Crystal & Space group & Case & observed & Theory & Remark & Surface formation energy [J/m²] \\
\hline
Nb1 Si6 Ta2(0 0 1) slab & C222, no. 21 & 6.6 Å film & - & MACE-MPA-0 (machine-learned potential) & - & 2.0 \\
Ge2 Ta1(0001) slab & P6$_{2}$22, no. 180 & 6.7 Å film & - & PET-MAD-S 1.6 (machine-learned potential) & - & 1.7 \\
As1 P1 Ta2(11$\bar{2}$0) slab & P$\bar{6}$m2, no. 187 & 5.0 Å film & - & r2SCAN & - & 2.1 \\
stishovite (SiO$_{2}$) & P4$_{2}$/mnm, no. 136 & (1 0 0) facet, 6.4 Å film & SiO2 (amorphous): mean surface energy = 0.27 J/m² (surface enthalpy) & optB88-vdW & - & 1.6 \\
Ru2 Ti1(0 0 1) slab & I4$_{1}$/amd, no. 141 & 17.6 Å film & - & PBEsol & - & 2.7 \\
wurtzite AlSb(11$\bar{2}$0) slab & P6$_{3}$mc, no. 186 & 13.0 Å film & - & PBEsol+D3(BJ) & doubtful: it includes the strain energy of another functional's geometry & 0.8 \\
D022 TaAl3 & I4/mmm & (100) surface, 5.8 Å film & - & PBE & - & 2.0 \\
α-quartz-type BeF$_{2}$(0001) slab & - & 12.2 Å film & - & PW91 & doubtful: it includes the strain energy of another functional's geometry & 0.8 \\
C1 N2 Nb1 Ti2(10$\bar{1}$0) slab & P$\bar{3}$m1, no. 164 & 7.9 Å film & - & PBEsol & doubtful: it includes the strain energy of another functional's geometry & 2.9 \\
As2 Ga3 P1(0 1 0) slab & Imm2, no. 44 & 11.8 Å film & - & SCAN & doubtful: it includes the strain energy of another functional's geometry & 0.7 \\
HfOS & P213 & (001) surface, 5.6 Å film & - & MACE-MPA-0+D3(BJ) (machine-learned potential) & - & 1.7 \\
theta-TaN(11$\bar{2}$0) slab & - & 4.4 Å film & - & WC & doubtful: it includes the strain energy of another functional's geometry & 3.7 \\
Cu1 In1 Te2(0 1 0) slab & C2/m, no. 12 & 8.3 Å film & - & PBE & - & 0.3 \\
chalcopyrite CuGaSe$_{2}$(1 1 0) slab & I$\bar{4}$2d, no. 122 & 6.0 Å film & - & r²SCAN+D3(BJ) & doubtful: it includes the strain energy of another functional's geometry & 0.5 \\
C40 CrSi$_{2}$(0001) slab & P6$_{2}$22, no. 180 & 10.6 Å film & - & PBE & doubtful & 1.9 \\
Ge1 O4 Si1(1 0 0) slab & Pmn2$_{1}$, no. 31 & 8.3 Å film & - & revPBE+D3(BJ) & doubtful: it includes the strain energy of another functional's geometry & 2.5 \\